When chalcopyrite ZnSiP2 (+1.6% biaxial strain in the (001) plane) is calculated with mBJ, the calculated band gap is 1.9 eV. When unstrained ZnSiP2 (chalcopyrite, I-42d) is measured, the band gap is 2.07 eV (298 K, pseudodirect, possibly indirect).
We ran SevenNet-l3i5+D3(BJ) (machine-learned potential) on Ti3Si4C7 (R3m) and found that its cell volume per atom is 11 Å3/atom.
We ran PET-OMat-S (machine-learned potential) on hexagonal HfPdP (P-62m) and found that its bulk modulus B is 160 GPa.
When monoclinic HfZrTaS6 (Cm) is calculated with vdW-DF-C09 (remark: doubtful: it includes the strain energy of another functional's geometry), the formation energy is -1.6 eV atom⁻¹.
We ran r²SCAN+D3(BJ) on monoclinic TaPtS2Se2 (P2/m) (at 2 GPa) and found that its maximum first-shell Se–neighbour separation r_max is 2.589 Å and its volumetric strain is -4.708 %.
We ran PBEsol on tetragonal LaScAl2O6 (P4/mmm) (at 3 GPa) and found that its conduction-band effective mass is 0.73 m₀.
When rhombohedral ordered Mg0.5Cd0.5Cl (R-3m) is calculated with optB86b-vdW, the formation energy is -1.4 eV atom⁻¹.
When hexagonal La2PdNiSb2 (P-6m2) is calculated with PBEsol, the single-crystal elastic constant C33 is 96.45 GPa, the single-crystal elastic constant C44 is 40.86 GPa, the VRH Poisson's ratio is 0.333, the polycrystalline longitudinal elastic wave velocity vl is 4.087 km/s, the isotropic aggregate VS is 2.045 km/s and the elastic-constant Debye temperature TD is 237.4 K.